Calculated properties

r2SCAN+rVV10 run on C18H16N2S2 (P21/c) finished: S quadrupolar coupling constant C_Q (absolute value) = 38.2 MHz, maximum sulfur nuclear quadrupole resonance (NQR) frequency = 20.9 MHz
r2SCAN run on Zr2Ni2Cu (Immm) finished: formation energy = -0.35 eV atom⁻¹
r2SCAN+U shifted to the HSE06 gap run on NiVSbO6 (P-31c) finished: ordinary-ray index of refraction at a wavelength of 589 nm = 2.76, index of refraction along c at a wavelength of 589 nm = 2.64
r2SCAN run on KCo5S8 (C2/m) finished: shear modulus of elasticity = 45.9 GPa, modulus of elasticity = 117 GPa, ν = 0.27, ρ = 4.34 g/cm^3, bulk modulus = 79.7 GPa, universal anisotropy = 0.81
r2SCAN run on Ba2PtGa3 (Pmm2) finished: fractional change in magnetic moment per fractional change in volume = 1.60, bulk modulus = 47.3 GPa
r2SCAN run on Zr5NbRh4 (P4/mmm) finished: V/N = 18.1 Å³/atom
r2SCAN run on Ca2AgAl4Si3 (P-4m2) finished: imaginary part of the dielectric constant due to interband transitions at 0.5 eV = 49, imaginary part of the dielectric constant due to interband transitions at 0.75 eV = 26, imaginary part of the dielectric constant due to interband transitions at 1 eV = 20, imaginary part of the dielectric constant due to interband transitions at 1.25 eV = 17, imaginary part of the dielectric constant due to interband transitions at 1.5 eV = 24, imaginary part of the dielectric constant due to interband transitions at 2 eV = 20
r2SCAN run on TiMnSi (P-62m) finished: second-order elastic constant C11 = 234 GPa, second-order elastic constant C12 = 45.4 GPa, second-order elastic constant C13 = 92.4 GPa, second-order elastic constant C33 = 188 GPa, second-order elastic constant C44 = 116 GPa